* the aqueous cleavage of the Si-O bond of Si(OH)3-OSi(OH)3 (a cluster model of SiO2) by F⁻, 3 further explicit waters, etchant at 1 mol/L, associative path: ωB97M-V/SMD//B3LYP-D4 (remark: this method missed its lab check) Gibbs energy of the reactant complex relative to the separated reactants (25 °C) -4.4 kJ/mol, Gibbs energy of the first transition state relative to the separated reactants (Si-F forms, 25 °C) 22.0 kJ/mol, Gibbs energy of the intermediate relative to the separated reactants (adduct, 25 °C) 8.9 kJ/mol, Gibbs energy of the second transition state relative to the separated reactants (Si-O breaks, 25 °C) 49.9 kJ/mol, Gibbs energy of the product complex relative to the separated reactants (25 °C) 23.1 kJ/mol
* low-density amorphous InGaZnO4 (5.24 g/cm³), O atom (neighbours Ga at 1.80 Å (which has 4 O), Zn at 1.93 Å (4 O), Zn at 1.93 Å (4 O); 2.57 Å from the defect) at an O vacancy holding one H (charge +1; as H on metal; the missing O was bonded to 1 Ga and 2 Zn; nearest metals Ga at 1.6 Å, Zn at 2.0 Å, Zn at 2.1 Å, Zn at 3.4 Å and Ga at 3.6 Å): LAK on r²SCAN geometries (remark: such values missed their lab check; a learned potential made the glass) quadrupole coupling C_Q of ¹⁷O 5.18 MHz, field-gradient asymmetry η 0.44
* F-43m InP host with silicon incorporated at 3.12% of the indium lattice positions (6.1×10²⁰ cm⁻³), periodic dopant array, charge state q = 0, cell fixed to the undoped r2SCAN+rVV10 lattice, no SOC: TASK on r²SCAN geometries (remark: the same calculation in HSE06 missed its lab check; the band is ill-defined at some k-points; the sampled k-points may miss some valleys) optical effective mass of the electrons 0.311 m_e, unscreened plasma energy 1.65 eV
* clean α-Al2O3(0001) surface, ordered monolayer of the alcohol C18H38O (R-OH → RO* + H*, R = octadecyl, H* on a surface anion), molecular coverage 3.41 nm⁻², 2 per periodic cell: optB88-vdW on rev-vdW-DF2 geometries (remark: this kind of calculation missed its lab check; such changes were mostly too negative) change in work function on coating (the step in the vacuum level, with no band bending) 0.26 eV
* reaction MoCp(CO)2(NO)* → MoCp(CO)(NO)* + CO* on Mo(110) precovered with 1.1 (Cp) per nm², supercell area of 1.75 nm²: harmonic transition-state theory on r²SCAN+rVV10//rev-vdW-DF2 (remark: the same calculation in rev-vdW-DF2 missed its lab check on clean surfaces' barriers; the barrier may be too high, as the path starts above the reactants' lowest state; may be too fast, as any rise to the separated fragments isn't counted) log10 of the reaction probability per collision from the gas (300 °C, if the layer doesn't block it) 0.0
* Ga2O3 with an amorphous structure, O atom (bonded to 2 Ga; 3.03 Å from the defect) at an O vacancy holding two H (charge +2; as one H on metal and a hydroxyl; the missing O was bonded to 4 Ga; nearest metals Ga at 1.8 Å, Ga at 2.1 Å, Ga at 2.2 Å, Ga at 2.4 Å and Ga at 3.3 Å): LAK on r²SCAN geometries (remark: such values missed their lab check; a learned potential made the glass) quadrupole coupling C_Q of ¹⁷O -5.17 MHz
* amorphous-phase Al2SiO5, reaction Al-O + H2O → Al-OH + H-O of one molecule with one Al-O bond, one representative bond, d(Al–O) = 1.81 Å, forming ∠Al–O–Al = 110° and 115°, attacked Al bound to 4 O, leaving O to 3 Al: PBE0-D3(BJ) on r²SCAN+rVV10 geometries (remark: not checked against measurements; a learned potential made the glass; other bonds change too; the search is unsure in glasses with a metal) energy of the molecule beside the bond before it reacts (relative to the free gas and the empty glass) -0.52 eV
* w-CoO(0001) with a bridging OH density of 5.7 × 10¹⁴ cm⁻² (Co native oxide model), reaction Mo(CO)6 → Mo(CO)5* + CO, surface cell area 1.40 nm²: optB88-vdW//r²SCAN+rVV10 (remark: not checked against measurements; this method nearly closes the oxide's gap) reaction energy (from the separated reactants to the adsorbed products) -0.29 eV, reaction energy (from the separated reactants to the separated products) 0.24 eV, desorption energy of the gaseous product 0.53 eV